CdSnSb2 (space group P3m1), (11-20) surface, 4.6 Å film / GGA-PBEsol / average distance from each atom to its closest neighbor 2.739 Å / distance between the top and bottom atomic planes of the slab 3.324 Å / shortest interatomic distance d$_{min}$ 2.729 Å
FeSi-type chromium monosilicide, (001) face, 6.8 Å thick film / GGA-PBEsol (remark: doubtful) / average distance from each atom to its closest neighbor 2.302 Å / distance between the top and bottom atomic planes of the slab 5.398 Å / shortest interatomic distance d$_{min}$ 2.191 Å
In$_{2}$GaAl$_{3}$N$_{6}$ (space group P3m1), Ge-on-Al substitution (site 2 of 3), sublattice concentration 1/9 / GGA-PBE / lattice parameter a 3.279 Å / lattice parameter c 16.34 Å / doped-site bond distance d$_{avg}$, averaged over the 4 nearest neighbours 1.953 Å / lattice volume change on a per-atom basis 0.988 %
HgSbAsO$_{6}$ (space group P312) / GGA-PBE / hole effective mass (harmonic mean over directions) 1.010 m_e / Voigt–Reuss–Hill shear modulus 30.78 GPa / E$_{Hill}$ 84.52 GPa / highest phonon frequency at q = 0 for the cell used in the calculation 649.2 1/cm / formation energy referenced to the P-31m phases of HgAs$_{2}$O$_{6}$ and HgSb$_{2}$O$_{6}$ 13.30 meV per atom / VRH Poisson's ratio 0.373
ordered Zr$_{0.5}$Ti$_{0.5}$SSe (space group Pm), 2D slab, 1-layer / PET-OMat-S (machine-learned potential) (remark: doubtful: it includes the strain energy of another functional's geometry) / formation enthalpy -1.31 eV per atom
wurtzite cadmium(II) oxide, (10-10) face, 9.3 Å thick film / LDA / ionization potential 5.93 eV
ordered Sn$_{0.5}$Ge$_{0.5}$ (space group Pmma), (001) face, 18.5-Å-thick slab passivated with hydrogen / GGA-PBEsol / z$_{max}$ − z$_{min}$ of the non-H nuclei in the slab 16.66 Å / shortest distance between non-H atoms 2.533 Å
PdTaNbS$_{6}$ (space group Cm), neutral H in an interstitial position, supercell size: 27 atoms / PBE+D3(BJ) / maximum atomic displacement in the host lattice 0.099 Å
Sr$_{2}$CaF$_{6}$ (space group P-3m1), (11-20) face, 7.9 Å thick film / LDA / surface energy per unit area 0.69 J/m^2
Y$_{3}$Ag$_{3}$Pb$_{2}$Si (space group P-62m) / r²SCAN (remark: doubtful: the average over energy may be far from the value at the Fermi level itself, and can even change the other way) / DOS near E$_{F}$ (about ±0.4 eV) 0.178 states/eV per atom
GaAl$_{2}$PAs$_{2}$ (space group I-4m2) / LDA / electron band mass 0.10 m_e
CaBe2Ge2 (space group P4/nmm) / GGA-PBE / formation enthalpy -0.26 eV per atom
rhenium (space group P6$_{3}$/mmc), (10-10) face, 9.6 Å thick film / EAM (force field) / surface energy per unit area 2.38 J/m^2
ordered Ge$_{0.75}$Si$_{0.25}$ (space group C2/m) / r2SCAN+rVV10 / calculated minimum direct energy gap 0.791 eV
W$_{2}$Ga$_{5}$ (space group P4/mbm), (100) face, 4.5 Å thick film / r2SCAN+rVV10 (remark: doubtful: it includes the strain energy of another functional's geometry) / surface energy per unit area 1.68 J/m^2
Si$_{2}$CGe (space group Pmc2$_{1}$), neutral Si vacancy (site 2 of 2), supercell size: 32 atoms / GGA-PBE / maximum atomic displacement in the host lattice 1.070 Å
Ge$_{5}$Si (space group I-4m2), As-on-Si substitution, sublattice concentration 1/5 / PET-MAD-S 1.6 (machine-learned potential) / substitution energy 0.39 eV
CuAu-ordered Al$_{0.5}$Ga$_{0.5}$N / PBEsol+D3(BJ)-ATM / highest phonon frequency at q = 0 for the cell used in the calculation 710.8 1/cm / formation energy referenced to the F-43m phases of AlN and GaN 1.219 meV per atom
FeNi$_{2}$ (space group I4/mmm) / MEAM (force field) / lowest zone-centre optic mode frequency (negative when imaginary) 121.6 1/cm
C15 ZrFe2 (space group Fd-3m), Co substituting for Fe, 1 in 16 / GGA-PBEsol / DOS near E$_{F}$ (about ±0.4 eV) 1.002 states/eV per atom / electron spin polarization in an energy window around E$_{F}$ -19.62 % / total magnetization of the cell 22.86 Bohr magnetons / maximum local spin moment 1.725 Bohr magnetons
InAl4Sb5 (space group R3m) / revPBE (remark: doubtful: it includes the strain energy of another functional's geometry) / formation enthalpy -0.18 eV per atom
PbSnSe2 (space group P4/nmm), (100) surface, 8.7 Å film / GGA-PBEsol (remark: doubtful: it includes the strain energy of another functional's geometry) / surface energy per unit area 0.33 J/m^2
VMoN2 (space group P-3m1), neutral N interstitial, 36-atom cell / GGA-PBEsol / DOS near E$_{F}$ (about ±0.4 eV) 0.421 states/eV per atom
Cr$_{2}$Mo$_{2}$FeCoB$_{4}$ (space group P2/m) / GGA-PBEsol (remark: doubtful: it includes the strain energy of another functional's geometry) / formation enthalpy -0.44 eV per atom
TaMoCN (space group P3m1) / GGA-PBE / formation enthalpy -0.44 eV per atom
BiSbS3 (space group Pnma), sheet, 1 layer / PBE+D3(BJ) / EA 4.34 eV
cobalt monoaluminide (space group R-3m), (11-20) face, 5.4 Å thick film / CHGNet 0.3.0 (machine-learned potential) / surface energy per unit area 1.72 J/m^2
Sb$_{3}$As (space group R-3m) / WC (remark: doubtful: it includes the strain energy of another functional's geometry) / enthalpy of mixing ΔH$_{mix}$ with respect to pure R-3m antimony and R-3m arsenic 26.75 meV per atom
SnSi$_{3}$GeC$_{3}$ (space group Cm) / GGA-PBE / DOS near E$_{F}$ (about ±0.4 eV) 0.046 states/eV per atom
ordered CaHf$_{0.75}$Zr$_{0.25}$S$_{3}$ (space group Pm) / GGA-PBEsol / crystallographic density D$_{x}$ 4.676 g cm⁻³ / average distance from each atom to its closest neighbor 2.559 Å / lattice parameter a 8.208 Å / lattice constant b 3.679 Å / lattice parameter c 13.78 Å / β angle of the conventional unit cell 90.08 deg
InGaSe2, Cd substituting for In in a sheet, 25% Cd / HSE (remark: doubtful) / EA 6.08 eV
Zn2PBr (space group P3m1), Si substituting for P, 1 in 9 / r²SCAN (remark: doubtful) / substitution energy 1.91 eV